With r2SCAN+rVV10 shifted to the HSE06 gap, we obtain for C<sub>18</sub>H<sub>20</sub>N<sub>4</sub>NiO<sub>6</sub> (P-1) a refractive index at 589 nm in a direction 20° from the a axis of 1.58, an index of refraction at 589 nm for light polarized 14° from the c-axis of 1.83 and a n (λ = 589 nm, E at 9° to b) of 1.92. With r2SCAN shifted to the HSE06 gap + spin-orbit coupling, we obtain for BiAlSe (P21/m) a refractive index at 589 nm in a direction 47° from the a axis of 3.34, a real part of the refractive index for E ∥ b at 589 nm of 3.80 and an index of refraction at 589 nm for light polarized 31° from the c-axis of 3.76. Calculations on SrCaMgSbAs (Cmc21) with r2SCAN+rVV10 shifted to the HSE06 gap yield a refractive index along the a axis at 589 nm of 3.46, a real part of the refractive index for E ∥ b at 589 nm of 3.60 and a refractive index along the c axis at 589 nm of 3.56. With r2SCAN+rVV10 shifted to the HSE06 gap, we obtain for AsBrGeHg (P3m1) a n<sub>⊥c</sub> (λ = 589 nm) of 3.48 and a refractive index along the c axis at 589 nm of 3.73. With r2SCAN+rVV10 shifted to the HSE06 gap, we obtain for Br<sub>2</sub>CdCl<sub>2</sub>Cs<sub>2</sub> (I4/mmm) a n<sub>⊥c</sub> (λ = 589 nm) of 1.77 and a refractive index along the c axis at 589 nm of 1.81. With r2SCAN+rVV10 shifted to the HSE06 gap, we obtain for Y<sub>2</sub>Te<sub>3</sub> (yttrium(III) telluride) (C2/c) a refractive index at 589 nm in a direction 28° from the a axis of 3.63, a real part of the refractive index for E ∥ b at 589 nm of 3.70 and an index of refraction at 589 nm for light polarized 47° from the c-axis of 3.80. Calculations on HS<sub>4</sub>Tl (P-1) with r2SCAN+rVV10 shifted to the HSE06 gap yield a refractive index at 589 nm in a direction 48° from the a axis of 2.27, a n (λ = 589 nm, E at 39° to b) of 2.46 and an index of refraction at 589 nm for light polarized 39° from the c-axis of 2.76. Calculations on Al<sub>2</sub>O<sub>8</sub>PbSi<sub>2</sub> feldspar with r2SCAN shifted to the HSE06 gap yield a refractive index at 589 nm in a direction 21° from the a axis of 1.69, a real part of the refractive index for E ∥ b at 589 nm of 1.70 and an index of refraction at 589 nm for light polarized 10° from the c-axis of 1.71. Calculations on Na2CeTiCl8 (P2/m, no. 10) with r2SCAN+U+rVV10 shifted to the HSE06 gap yield a refractive index at 589 nm in a direction 35° from the a axis of 1.67, a real part of the refractive index for E ∥ b at 589 nm of 1.73 and an index of refraction at 589 nm for light polarized 37° from the c-axis of 1.77. Calculations on Br<sub>8</sub>LaPb<sub>2</sub>Tl (P2/m) with r2SCAN shifted to the HSE06 gap + spin-orbit coupling yield an index of refraction at 589 nm for light polarized 22° from the c-axis of 2.16, a refractive index at 589 nm in a direction 23° from the a axis of 2.19 and a real part of the refractive index for E ∥ b at 589 nm of 2.22. With r2SCAN+rVV10 shifted to the HSE06 gap, we obtain for NaRbTe<sub>2</sub>Zn (C2/c) a real part of the refractive index for E ∥ b at 589 nm of 2.38, a RI at 589 nm (almost normal to the bc plane) of 2.39 and an index of refraction at 589 nm for light polarized 3° from the c-axis of 2.50. Calculations on O<sub>25</sub>PTa<sub>9</sub> (I-4) with r2SCAN shifted to the HSE06 gap yield a n<sub>⊥c</sub> (λ = 589 nm) of 2.11 and a refractive index along the c axis at 589 nm of 2.05. With r2SCAN shifted to the HSE06 gap, we obtain for K2Be3Se4 (P2/c) a n(589 nm) for E ⊥ bc of 2.18, a real part of the refractive index for E ∥ b at 589 nm of 2.24 and a refractive index along the c axis at 589 nm of 2.24. With r2SCAN+rVV10 shifted to the HSE06 gap, we obtain for C<sub>20</sub>H<sub>15</sub>Br<sub>2</sub>NO (P-1) a refractive index at 589 nm in a direction 38° from the a axis of 1.79, an index of refraction at 589 nm for light polarized 55° from the c-axis of 1.98 and an index of refraction at 589 nm for light polarized 36° from the c-axis of 2.19. Calculations on TlFeCl5 (P-1) with r2SCAN+U+rVV10 shifted to the HSE06 gap yield a refractive index at 589 nm in a direction 34° from the a axis of 1.93, a n (λ = 589 nm, E at 47° to b) of 2.00 and a refractive index at 589 nm for light polarized in a second direction, also 47° from b of 2.16. With r2SCAN+rVV10 shifted to the HSE06 gap, we obtain for Ba5PtSe4 (I4/mmm) a n<sub>⊥c</sub> (λ = 589 nm) of 2.86 and a refractive index along the c axis at 589 nm of 2.74. Calculations on BrCl<sub>4</sub>CoGa (P-1) with r2SCAN+U+rVV10 shifted to the HSE06 gap yield a RI at 589 nm (almost normal to the bc plane) of 1.77, a n (λ = 589 nm, E at 24° to b) of 1.82 and an index of refraction at 589 nm for light polarized 3° from the c-axis of 1.85. With r2SCAN shifted to the HSE06 gap, we obtain for K2IrTe3O12 (C2/m) a refractive index approximately perpendicular to (001) at a wavelength of 589 nm of 2.01, a real part of the refractive index for E ∥ b at 589 nm of 2.22 and a refractive index at 589 nm in a direction 9° from the a axis of 2.41. Calculations on Cl<sub>4</sub>NaOOs (C2/m) with r2SCAN+rVV10 shifted to the HSE06 gap yield a RI at 589 nm (almost normal to the bc plane) of 2.21, an index of refraction at 589 nm for light polarized 3° from the c-axis of 2.70 and a real part of the refractive index for E ∥ b at 589 nm of 6.11. With r2SCAN+rVV10 shifted to the HSE06 gap, we obtain for C7H4OCl2 (P21) a refractive index at 589 nm in a direction 29° from the a axis of 1.55, a real part of the refractive index for E ∥ b at 589 nm of 2.09 and an index of refraction at 589 nm for light polarized 26° from the c-axis of 2.11. Calculations on SrO (strontium oxide) (P6<sub>3</sub>/mmc) with r2SCAN shifted to the HSE06 gap yield a n<sub>⊥c</sub> (λ = 589 nm) of 1.80 and a refractive index along the c axis at 589 nm of 1.76. When SrO (rock-salt, Fm-3m) is measured, the refractive index is 1.87 (at 589 nm) and the refractive index is 1.88 (at 535 nm). With r2SCAN+rVV10 shifted to the HSE06 gap, we obtain for PuS2Br2 (C2/m) a real part of the refractive index for E ∥ b at 589 nm of 1.64, an index of refraction at 589 nm for light polarized 6° from the c-axis of 2.23 and a RI at 589 nm (almost normal to the bc plane) of 2.73. With r2SCAN shifted to the HSE06 gap, we obtain for GeK<sub>2</sub>O<sub>6</sub>Te (R3) a n<sub>⊥c</sub> (λ = 589 nm) of 1.78 and a refractive index along the c axis at 589 nm of 1.74. With r2SCAN shifted to the HSE06 gap, we obtain for NpO<sub>6</sub>SrTi (P-31c) a n<sub>⊥c</sub> (λ = 589 nm) of 2.18 and a refractive index along the c axis at 589 nm of 1.93. With r2SCAN+rVV10 shifted to the HSE06 gap, we obtain for Cd<sub>2</sub>GeS<sub>4</sub> (I-42m) a n<sub>⊥c</sub> (λ = 589 nm) of 2.41 and a refractive index along the c axis at 589 nm of 2.34. With r2SCAN shifted to the HSE06 gap, we obtain for Ca<sub>2</sub>O<sub>6</sub>PbU (R3) a n<sub>⊥c</sub> (λ = 589 nm) of 2.17 and a refractive index along the c axis at 589 nm of 2.16. With r2SCAN shifted to the HSE06 gap, we obtain for H<sub>2</sub>K<sub>2</sub>S (I4/mmm) a n<sub>⊥c</sub> (λ = 589 nm) of 1.77 and a refractive index along the c axis at 589 nm of 1.91. With r2SCAN shifted to the HSE06 gap, we obtain for Bi2W2O9 (Pbcn) a refractive index along the a axis at 589 nm of 2.47, a real part of the refractive index for E ∥ b at 589 nm of 2.44 and a refractive index along the c axis at 589 nm of 2.37. With r2SCAN shifted to the HSE06 gap, we obtain for orthorhombic MgGeN2 (Pna21) a refractive index along the a axis at 589 nm of 2.15, a real part of the refractive index for E ∥ b at 589 nm of 2.13 and a refractive index along the c axis at 589 nm of 2.15. With r2SCAN shifted to the HSE06 gap, we obtain for BaEu<sub>2</sub>O<sub>5</sub>Zn (Pnma) a refractive index along the a axis at 589 nm of 2.18, a real part of the refractive index for E ∥ b at 589 nm of 2.21 and a refractive index along the c axis at 589 nm of 2.13. Calculations on LiPH2Se2 (C2/m) with r2SCAN+rVV10 shifted to the HSE06 gap yield a real part of the refractive index for E ∥ b at 589 nm of 2.06, a refractive index at 589 nm in a direction 51° from the a axis of 2.11 and an index of refraction at 589 nm for light polarized 31° from the c-axis of 2.50. With r2SCAN shifted to the HSE06 gap, we obtain for Cl<sub>2</sub>HK<sub>3</sub>O<sub>6</sub>PdS<sub>2</sub> (Cmc2<sub>1</sub>) a refractive index along the a axis at 589 nm of 1.88, a real part of the refractive index for E ∥ b at 589 nm of 1.73 and a refractive index along the c axis at 589 nm of 1.71.